Calculated properties

- pristine W(110), C atom (in CO; bonded to O, and to 4 W of the surface) of the adsorbed product of the step CCTBA → CO* + C11H10Co2O5* (CCTBA dissociates at its Co-C bond), coverage 0.88 × 10¹⁴ cm⁻²: RPBE ΔSCF on r2SCAN+rVV10 geometries (remark: not checked against measurements; the product may have lower forms) core-level C 1s binding-energy shift (relative to C bonded to O and Co in gaseous CCTBA, a mean over 6 such atoms, after adding the adsorbate-free surface's work function) -3.51 eV
- pristine β-Si₃N₄(0001), C atom (bonded to H, 2 C and Ru; one of 7 alike) of intact adsorbed RuCp2, coverage 0.67 × 10¹⁴ cm⁻²: HSE06 ΔSCF on r2SCAN+rVV10 geometries (remark: not checked against measurements; the surface is metastable, as it has a lower form; partly dissociated, with a bond stretched by over 18%) core-level C 1s binding-energy shift (relative to C bonded to H, 2 C and Ru in gaseous RuCp2) 0.81 eV
- SiO₂ on 4H-SiC(0001) and (000-1) (model 4), C atom (bonded to 1 N at 1.43 Å and 3 C at 1.64 to 1.69 Å; bonded to the added N; 0.9 Å into the 4H-SiC from the interface at the Si face (0001) of 4H-SiC) at a regular C-C bond with added NH (charge 0; 0.1 Å into the 4H-SiC from the interface at the Si face (0001) of 4H-SiC) in a stack: r2SCAN ΔSCF on HSE06 geometries (remark: atoms' shifts narrowly missed their lab check; one small model of the interface; a bond of the stack has broken; the named bond stays whole, and another breaks) core-level C 1s binding-energy shift (relative to the same atom without the defect) 0.86 eV
- amorphous InGaZnO4 with 6.9 OH per nm², C atom (bonded to 2 H, N and C; C-N 1.50 Å, C-C 1.52 Å; one of 2 alike) of intact adsorbed SiH2(NEt2)2, coverage 0.43 per nm²: r2SCAN ΔSCF on r2SCAN+rVV10 geometries (remark: not checked against measurements; one small patch, and a learned potential made the glass; the surface is metastable, as it has a lower form; at best metastable, as a reacted form is lower; a bond of the surface opens) core-level C 1s binding-energy shift (relative to C bonded to 2 H, N and C in gaseous SiH2(NEt2)2) -0.84 eV, initial-state part of the C 1s shift (relative to C bonded to 2 H, N and C in gaseous SiH2(NEt2)2) 0.20 eV, final-state (screening) part of the C 1s shift (relative to C bonded to 2 H, N and C in gaseous SiH2(NEt2)2) -1.04 eV
- bare monoclinic HfO2(001), C atom (in C4H10Al; bonded to 2 H, C and Al) of reacted AlEt3 (split into C4H10Al (on Hf and O) and C2H5 (on Hf)), coverage 0.95 per nm²: r2SCAN ΔSCF on r2SCAN+rVV10 geometries (remark: not checked against measurements; the surface is metastable, as it has a lower form; other products may be lower) core-level C 1s binding-energy shift (relative to C bonded to 2 H, C and Al in gaseous AlEt3) -0.55 eV, initial-state part of the C 1s shift (relative to C bonded to 2 H, C and Al in gaseous AlEt3) 0.45 eV, final-state (screening) part of the C 1s shift (relative to C bonded to 2 H, C and Al in gaseous AlEt3) -1.00 eV
- m-zirconium dioxide, carbon substitutional on oxygen complexed with a niobium substitutional on zirconium, charge -1, on the O site with 4 Zr at 2.15 to 2.27 Å, atom: C with 1 Nb at 1.93 Å and 3 Zr at 2.20 to 2.28 Å, part of the defect: r2SCAN ΔSCF (remark: such values missed their lab check; less sure, as charge may have moved towards the hole) core-level C 1s binding-energy shift (relative to interstitial C at charge +4) -11.21 eV, final-state (screening) part of the C 1s shift (relative to interstitial C at charge +4) -1.62 eV
- pristine Ru(0001), C atom (bonded to H, 2 C and Mo; C-C 1.39 to 1.42 Å, C-Mo 2.40 Å; one of 5 alike) of intact adsorbed Mo(C6H6)2, coverage 0.99 × 10¹⁴ cm⁻²: RPBE ΔSCF on r2SCAN+rVV10 geometries (remark: not checked against measurements; partly dissociated, with a bond stretched by over 18%; at best metastable, as a reacted form is lower; a charge-transfer final state, so the main line may lie higher) core-level C 1s binding-energy shift (relative to C bonded to H, 2 C and Mo in gaseous Mo(C6H6)2, after adding the adsorbate-free surface's work function) -0.21 eV
- bare anatase-phase TiO₂ (101) substrate, C atom (bonded to 2 H, O and C) of intact adsorbed EtOH, coverage 0.86 × 10¹⁴ cm⁻²: r2SCAN ΔSCF on r2SCAN+rVV10 geometries (remark: not checked against measurements) core-level C 1s binding-energy shift (relative to C bonded to 2 H, O and C in gaseous EtOH) -0.18 eV, initial-state part of the C 1s shift (relative to C bonded to 2 H, O and C in gaseous EtOH) 1.15 eV, final-state (screening) part of the C 1s shift (relative to C bonded to 2 H, O and C in gaseous EtOH) -1.33 eV
- adsorbate-free cubic-phase TaN(100) with structural distortion, C atom (bonded to H and 2 C; one of 2 alike) of intact adsorbed pyrrole, coverage 0.65 × 10¹⁴ cm⁻²: r2SCAN ΔSCF on r2SCAN+rVV10 geometries (remark: not checked against measurements; the thin slab distorts; the surface is metastable, as it has a lower form; the slab is probably too thin, so it may be 0.4 eV off) core-level C 1s binding-energy shift (relative to C bonded to H and 2 C in gaseous pyrrole, after adding the adsorbate-free surface's work function) -1.95 eV, initial-state part of the C 1s shift (relative to C bonded to H and 2 C in gaseous pyrrole, after adding the adsorbate-free surface's work function) 0.89 eV, final-state (screening) part of the C 1s shift (relative to C bonded to H and 2 C in gaseous pyrrole, after adding the adsorbate-free surface's work function) -2.84 eV
- pristine Al(111), C atom (in CO; bonded to O, and to Al of the surface) of the adsorbed product of the step CoCp(CO)2 → Co(C5H5)(CO)* + CO*, coverage 0.91 × 10¹⁴ cm⁻²: r2SCAN ΔSCF on r2SCAN+rVV10 geometries (remark: not checked against measurements; the product may have lower forms) core-level C 1s binding-energy shift (relative to C bonded to O and Co in gaseous CoCp(CO)2, after adding the adsorbate-free surface's work function) -3.03 eV, initial-state part of the C 1s shift (relative to C bonded to O and Co in gaseous CoCp(CO)2, after adding the adsorbate-free surface's work function) 0.67 eV, final-state (screening) part of the C 1s shift (relative to C bonded to O and Co in gaseous CoCp(CO)2, after adding the adsorbate-free surface's work function) -3.70 eV
- α-cristobalite SiO₂(101) surface with 4.9 single silanol groups per nm², C atom (in a molecule with no bond to the surface; bonded to H, 2 C and Hf; one of 10 alike) of intact adsorbed HfCp2Cl2, coverage 0.61 × 10¹⁴ cm⁻²: PBEsol ΔSCF on r2SCAN+rVV10 geometries (remark: not checked against measurements) core-level C 1s binding-energy shift (relative to C bonded to H, 2 C and Hf in gaseous HfCp2Cl2) -0.05 eV
- hydroxylated MgO(111) substrate with 13.1 × 10¹⁴ bridging OH groups/cm², C atom (bonded to 3 H and C; one of 2 alike) of intact adsorbed ZnEt2, coverage 1.09 × 10¹⁴ cm⁻²: r2SCAN ΔSCF on r2SCAN+rVV10 geometries (remark: not checked against measurements) core-level C 1s binding-energy shift (relative to C bonded to 3 H and C in gaseous ZnEt2) -2.46 eV, initial-state part of the C 1s shift (relative to C bonded to 3 H and C in gaseous ZnEt2) -1.66 eV, final-state (screening) part of the C 1s shift (relative to C bonded to 3 H and C in gaseous ZnEt2) -0.80 eV
- clean (0001) face of Al₂O₃ in the alpha phase, C atom (bonded to O and Co; C-O 1.17 Å, C-Co 1.74 Å; one of 2 alike) of intact adsorbed dicobalt hexacarbonyl tert-butylacetylene, coverage 0.73 × 10¹⁴ cm⁻²: PBEsol ΔSCF on r2SCAN+rVV10 geometries (remark: not checked against measurements; a bond of the surface opens; less sure, as electrons probably drifted into a level that the hole pulls down) core-level C 1s binding-energy shift (relative to C bonded to O and Co in gaseous CCTBA, a mean over 6 such atoms) -0.05 eV
- pristine Pt(111), C atom (in C6H18HfN3; bonded to 3 H and N; one of 6 alike) of the adsorbed product of the step Hf(NMe2)4 → Hf(NMe2)3* + NMe2*, coverage 0.94 × 10¹⁴ cm⁻²: RPBE ΔSCF on r2SCAN+rVV10 geometries (remark: not checked against measurements; the program warned about the relaxation's electronic state; the product may have lower forms; the hole is probably overscreened in this small cell; a charge-transfer final state, so the main line may lie higher) core-level C 1s binding-energy shift (relative to C bonded to 3 H and N in gaseous Hf(NMe2)4, a mean over 8 such atoms, after adding the adsorbate-free surface's work function) 0.39 eV
- bare GaN(10-10), C atom (in C2H5; bonded to 3 H and C; 2.7 Å above the adsorbate-free surface's top heavy atom) of reacted AlEt3 (split into C2H5Al (on Ga and N) and 2 × C2H5 (on Ga)), coverage 1.01 per nm²: HSE06 ΔSCF on r2SCAN+rVV10 geometries (remark: not checked against measurements; other products may be lower) core-level C 1s binding-energy shift (relative to C bonded to 3 H and C in gaseous AlEt3) -1.15 eV
- hydroxyl-terminated wurtzite ZnO(0001) with bridging OH at a surface density of 5.6 nm⁻², C atom (in C4H10In; bonded to 3 H and C; one of 2 alike) of the adsorbed product of the step O-H* + InEt3 → O-InEt2* + C2H6, coverage 0.92 × 10¹⁴ cm⁻²: r2SCAN ΔSCF on r2SCAN+rVV10 geometries (remark: not checked against measurements; the slab has an unscreened polarization field; the product may have lower forms) core-level C 1s binding-energy shift (relative to C bonded to 3 H and C in gaseous InEt3) -2.09 eV, initial-state part of the C 1s shift (relative to C bonded to 3 H and C in gaseous InEt3) -0.77 eV, final-state (screening) part of the C 1s shift (relative to C bonded to 3 H and C in gaseous InEt3) -1.32 eV